First-principles data

Crystal	Space group	Case	Theory	Result
Cr2Fe	P-3m1	-	PET-OMat-S (machine-learned potential)	formation energy 0.1 eV/atom
Cu2C3S3	#2	-	PET-OMAD-S (machine-learned potential)	bulk modulus 44 GPa
HfSi3C4	#215	ordered, space group Imm2, 50% unlike pairs	GFN1-xTB (tight binding)	shear modulus (Hill average) 75.73 GPa; Young's modulus (Hill average) 198.4 GPa; highest zone-centre vibration of the computed cell 735.2 cm⁻¹; energy relative to the Amm2 order -11.40 meV/atom; Poisson's ratio (Hill average) 0.310; longitudinal speed of sound in a polycrystal 7.255 km/s
Li2HCl	#166	under biaxial strain of +3% in the (0001) plane, other dimensions fixed	DFT-PBEsol	calculated smallest direct gap 3.778 eV
Cu3SF8	#21	-	DFT-PBEsol	formation energy -1.2 eV/atom
Pb2BeCd3Se6	#156	-	hybrid DFT (HSE06)	mean electron effective mass 0.64 m_e
Mo2Ru3IrCo2	#25	-	DFT (r2SCAN)	density 12.61 g/cm³; mean distance to the nearest neighbour 2.609 Å; lattice constant a 3.761 Å; lattice constant b 3.774 Å; lattice constant c 7.472 Å; mean distance from the Mo site to its 12 nearest neighbours 2.657 Å
As2S2Se	#166	(0001) biaxial strain, ε = +0.75%	DFT (r2SCAN)	mean electron effective mass 0.19 m_e
AgCuZnGeTe4	#82	(001) biaxial strain, ε = -1%	DFT (r2SCAN)	strain normal to the (001) plane 1.222 %
MgCuS2	#156	-	DFT (LDA)	formation energy -0.8 eV/atom
PtAg3	#139	-	DFT-PBEsol	formation energy 0.0 eV/atom
Ag2FeSnS4	#42	(001) biaxial strain, ε = +2%	DFT-PBEsol	net magnetic moment 0.0 μB/atom